tetragonal Al4GaN5 (space group I4/m); GGA-PBEsol; electron effective mass 0.44 mₑ
rhombohedral HfMnF6 (space group R-3); WC (remark: doubtful); electron effective mass 2.06 mₑ
trigonal GaIn2TeSe2 (space group P3m1); TASK; electron effective mass 0.19 mₑ
orthorhombic LiNa2BrI2 (space group Cmcm); r²SCAN; electron effective mass 0.31 mₑ
monoclinic PbLi2GeSeS3 (space group Cm); r²SCAN; electron effective mass 0.40 mₑ
tetragonal NbLa2AsO8 (space group I-4m2); r²SCAN+rVV10; electron effective mass 1.21 mₑ
tetragonal NbAg2LiSe4 (space group P-42m); r²SCAN; electron effective mass 1.21 mₑ
trigonal ZnAt2 (space group P-3m1); DFT-LDA; electron effective mass 0.30 mₑ